* Al(CH3)3 on O/Ru(0001) at an O precoverage of 9.8 atoms/nm², 1.02 nm² cell: rev-vdW-DF2 (remark: an adsorbed state may be short-lived) q_Bader(ads) 0.66 e, change in surface work function after adsorption -0.92 eV, largest harmonic frequency of the adsorbed species 3031 cm^-1
* Al(N(CH3)2)(EtCp) adsorbed on Al-terminated NiAl(100): rev-vdW-DF2 (remark: an adsorbate's ring lies on the surface, and has nearly left its metal) q_Bader(ads) -3.10 e, adsorption-induced work function change at a coverage of one adsorbate per 1.49 nm² -0.40 eV, largest harmonic frequency of the adsorbed species 3030 cm^-1
* Al(C2H5)3I adsorbed on Al/Cu-terminated θ-CuAl2(101): rev-vdW-DF2 q_Bader(ads) -0.72 e, adsorption-induced work function change at a coverage of one adsorbate per 1.41 nm² 0.00 eV, largest harmonic frequency of the adsorbed species 2991 cm^-1
* SiF2N(CH3)2 adsorbed on Si/Ti-terminated C54-TiSi2(131) (axes a < b < c): rev-vdW-DF2 q_Bader(ads) -0.45 e, adsorption-induced work function change at a coverage of one adsorbate per 1.11 nm² -0.11 eV, largest harmonic frequency of the adsorbed species 3016 cm^-1
* BCl3 on GaN(0001) carrying Cl at a 3:4 ratio to the top Ga atoms, coverage 0.95 per nm², intact: r2SCAN+rVV10 (remark: distant slab atoms move, so it may depend on the cell's size; the slab has an unscreened polarization field) total Bader charge summed over the adsorbate atoms, net of nuclear charge 0.00 e, adsorption-induced change in vacuum level, ΔE_vac 0.00 eV
* SiH3CH3 adsorbed on Si-terminated tetragonal WSi2(112) precovered with 4.0 N(CH3)2 per nm², 1.24 nm² cell: rev-vdW-DF2 q_Bader(ads) 0.00 e, change in surface work function after adsorption -0.07 eV, largest harmonic frequency of the adsorbed species 3025 cm^-1